1. tetragonal Sr2SbBr (I41/amd): SOGGA bulk modulus 28 GPa
2. monoclinic In4Nb3Hf5 (Cm): PBEsol (remark: doubtful: it relaxed to a cell whose proportions differ from the given one's by over 8%) bulk modulus 127 GPa
3. trigonal Al2Ti7HfN6 (P3m1): MACE-MPA-0 (machine-learned potential) bulk modulus 209 GPa
4. monoclinic HgK2Cl4 (C2/m): PBEsol bulk modulus 19 GPa
5. monoclinic Ni3FeB2 (C2): PBEsol bulk modulus 270 GPa
6. tetragonal Hg2SSe (I-42d): MACE-MPA-0 (machine-learned potential) bulk modulus 43 GPa
7. rhombohedral In2Ti3 (R-3m): PBEsol bulk modulus 109 GPa
8. Au3Ag5 (I-4m2): EAM (force field) bulk modulus 123 GPa
9. cubic Nb5Ta3 (Im-3m): PBEsol bulk modulus 191 GPa
10. trigonal Mo6Nb2Ti (P-31m): SevenNet-0 (machine-learned potential) bulk modulus 229 GPa
11. orthorhombic GaB2P3 (Imm2): PBEsol bulk modulus 133 GPa
12. trigonal BeSrSbH (P3m1): PBEsol bulk modulus 53 GPa
13. tetragonal Al2TeS (P4/mmm): r2SCAN bulk modulus 64 GPa
14. Co3Ni2Ag3 (Cmmm): PBEsol bulk modulus 175 GPa
15. BeSe2 (Pa-3): PBEsol bulk modulus 80 GPa
16. tetragonal AlIn4AgTe8 (P-42m): LDA bulk modulus 36 GPa
17. hexagonal Cu4Sc3Si2 (P-62m): PBEsol bulk modulus 122 GPa
18. tetragonal Rh5ScMg4 (P4/mmm): SevenNet-0 (machine-learned potential) bulk modulus 122 GPa
19. monoclinic Al3Sc2Ge2 (C2/m): SevenNet-0 (machine-learned potential) bulk modulus 81 GPa
20. TiMoAl2 (Imm2): PBEsol bulk modulus 147 GPa
21. monoclinic Ga3In3Zn2Sr2 (C2): r2SCAN bulk modulus 50 GPa
22. SrAuZn2Ge (Fmm2): PBEsol bulk modulus 74 GPa
23. monoclinic In2Rb2As2O (C2/m): MACE-MPA-0 (machine-learned potential) bulk modulus 25 GPa
24. tetragonal Fe8Si (I4/mmm): PBEsol (remark: doubtful) bulk modulus 192 GPa